TiSi2 (Immm), (010) surface, 5.1 Å film | PBE | mean NN distance: 2.600 angstrom | film thickness t from the outermost nuclear positions: 3.339 angstrom | minimum distance between any two atoms: 2.571 angstrom
Co₅Pt (P2/m, no. 10), (001) surface, 18.4-Å-thick slab | PBEsol | mean NN distance: 2.446 angstrom | film thickness t from the outermost nuclear positions: 16.40 angstrom | minimum distance between any two atoms: 2.408 angstrom
VOF (Pmmn, no. 59), 2D sheet, thickness of 2 layers | PBE+D3(BJ) | mean NN distance: 1.968 angstrom | vertical height h between the lowest and highest atoms: 10.07 angstrom
α-SnSe (Pnma, no. 62), 2D sheet, thickness of 2 layers | rev-vdW-DF2 | mean NN distance: 2.746 angstrom | vertical height h between the lowest and highest atoms: 8.733 angstrom | average interlayer distance d: 5.801 angstrom
TiW7 (Cmmm), (010) surface, 6.7 Å film | r2SCAN | mean NN distance: 2.693 angstrom | film thickness t from the outermost nuclear positions: 4.613 angstrom | minimum distance between any two atoms: 2.670 angstrom
MgNi₂O₃ (P3̄m1, no. 164), (101̄0) surface, 7.7-Å-thick slab | PBEsol (remark: doubtful) | mean NN distance: 1.933 angstrom | film thickness t from the outermost nuclear positions: 6.474 angstrom | minimum distance between any two atoms: 1.847 angstrom
InAlAsSb (R3m, no. 160), (112̄0) surface, 8.7-Å-thick slab | PBEsol | mean NN distance: 2.544 angstrom | film thickness t from the outermost nuclear positions: 7.187 angstrom | minimum distance between any two atoms: 2.430 angstrom
HfSn2Se6 (C2/m), sheet, 1 layer | PBE+D3(BJ) | mean NN distance: 2.702 angstrom | vertical height h between the lowest and highest atoms: 3.212 angstrom | lattice parameter a: 3.796 angstrom | cell length b: 19.82 angstrom
marcasite-type CrSb₂, (010) surface, 10.1-Å-thick slab | PBEsol | mean NN distance: 2.695 angstrom | film thickness t from the outermost nuclear positions: 9.189 angstrom | minimum distance between any two atoms: 2.651 angstrom
FeB-type TiSi (Pnma, no. 62), (100) surface, 9.7-Å-thick slab | PBEsol | mean NN distance: 2.442 angstrom | film thickness t from the outermost nuclear positions: 8.069 angstrom | minimum distance between any two atoms: 2.367 angstrom
Ru2CoNi (Pmmm), (110) surface, 8.4 Å film | PBEsol | mean NN distance: 2.481 angstrom | film thickness t from the outermost nuclear positions: 6.267 angstrom | minimum distance between any two atoms: 2.451 angstrom
BiSeI (Pnma, no. 62), (010) surface, 6.3-Å-thick slab | PBE | mean NN distance: 2.817 angstrom | film thickness t from the outermost nuclear positions: 4.246 angstrom | minimum distance between any two atoms: 2.546 angstrom